formula  space group  system  theory  remark  smallest-magnitude principal value of the ²⁹Si hyperfine tensor [MHz]  intermediate-magnitude principal value of the ²⁹Si hyperfine tensor [MHz]  silicon-29 hyperfine interaction along the principal axis of strongest coupling [MHz]
diamond cubic silicon  No. 227  substitutional Se atom neighboring a substitutional Au atom, charge +1, spin 1, about C3v symmetry, nucleus: Si with 3 Si at 2.33 to 2.34 Å and 1 Au at 2.40 Å, 2.4 Å from the atom with the most spin, mean of 3 alike  HSE06  the ground state is unsure; the isotropic part lacks core polarization  -30.4  -30.6  -77.2